Simulation summary

[DFT-LDA] SrIr3Ga2 (P6/mmm), +2.25% shear strain between [1-100] and [11-20] (remark: doubtful): mean density of states in a window of roughly ±0.2 eV centred on E_F = 0.547 states/eV per atom
[LDA (VWN)] ZnAu2Ga (P63/mmc): mean density of states in a window of roughly ±0.2 eV centred on E_F = 0.196 states/eV per atom
[vdW-DF-cx] Zn6CAs2 (P-31m), at 10 GPa: mean density of states in a window of roughly ±0.2 eV centred on E_F = 0.172 states/eV per atom
[SCAN+rVV10] Sc2HfAs3 (I4/mmm): mean density of states in a window of roughly ±0.2 eV centred on E_F = 0.259 states/eV per atom
[DFT (PBEsol)] CoCu5Ni2 (I4/mmm): mean density of states in a window of roughly ±0.2 eV centred on E_F = 1.082 states/eV per atom, electron spin polarization in an energy window around E_F = -50.13 %, Voigt–Reuss–Hill shear modulus = 67.82 GPa, isotropic Young's modulus in the Voigt–Reuss–Hill (VRH) scheme = 181.7 GPa, elastic stiffness constant C11 = 232.7 GPa, elastic stiffness constant C12 = 159.6 GPa
[r2SCAN+SOC] In3TiSn2N2 (P3m1): mean density of states in a window of roughly ±0.2 eV centred on E_F = 0.397 states/eV per atom
[HSE06 hybrid DFT] Nb7Co (Pm-3): mean density of states in a window of roughly ±0.2 eV centred on E_F = 0.698 states/eV per atom
[vdW-DF2] PdNiSi (P4/nmm): mean density of states in a window of roughly ±0.2 eV centred on E_F = 0.168 states/eV per atom, Voigt–Reuss–Hill shear modulus = 52.72 GPa, isotropic Young's modulus in the Voigt–Reuss–Hill (VRH) scheme = 140.1 GPa, elastic stiffness constant C11 = 177.1 GPa, elastic stiffness constant C12 = 108.8 GPa, elastic stiffness constant C13 = 103.4 GPa
[r2SCAN+D3(BJ)] KNaZnCdBiSb (P3m1): mean density of states in a window of roughly ±0.2 eV centred on E_F = 0.049 states/eV per atom
[DFT-LDA] Co3AgAl4 (P4/mmm): mean density of states in a window of roughly ±0.2 eV centred on E_F = 0.500 states/eV per atom
[HSE12] Rh2PbAs (Pmc21), on the lattice of Rh2GeAs: mean density of states in a window of roughly ±0.2 eV centred on E_F = 0.119 states/eV per atom
[r2SCAN meta-GGA] Ta4Fe5Ge (P4/mmm), on the lattice of V4Fe5Ge: mean density of states in a window of roughly ±0.2 eV centred on E_F = 0.540 states/eV per atom, electron spin polarization in an energy window around E_F = 63.60 %, largest local spin magnetic moment μ_spin = 1.346 Bohr magnetons
[rVV10] Bi3S4 (R-3m), -1.6% biaxial strain in the (0001) plane: mean density of states in a window of roughly ±0.2 eV centred on E_F = 0.370 states/eV per atom, average in-plane stress (tensile positive) = -1.167 GPa
[DFT (PBEsol)] MoPt5Cu4 (P4/mmm), +2% biaxial strain in the (001) plane, other dimensions held: mean density of states in a window of roughly ±0.2 eV centred on E_F = 0.825 states/eV per atom, energy difference ΔE with respect to the unstrained lattice = 16.33 meV/atom, average in-plane stress (tensile positive) = 9.301 GPa
[MN12-SX] MoRh (P4/mmm), -0.8% biaxial strain in the (001) plane: mean density of states in a window of roughly ±0.2 eV centred on E_F = 0.362 states/eV per atom, avg. Fermi velocity v_F = 10.06 10⁵ m/s
[HSEsol] RuPtRhAl (F-43m) (remark: doubtful: the average over energy may be far from the value at the Fermi level itself, and can even change the other way): mean density of states in a window of roughly ±0.2 eV centred on E_F = 1.108 states/eV per atom